DFT results

Formula  System  Method  Remark  E_F − E_C [eV]
F-43m GaP host with tellurium incorporated at 1.56% of the phosphorus lattice positions (3.9×10²⁰ cm⁻³)  non-SOC calculation, ordered array of neutral impurities, host at its undoped r2SCAN lattice constants  TASK on r²SCAN geometries  not checked against measurements; the sampled k-points may miss some valleys  0.145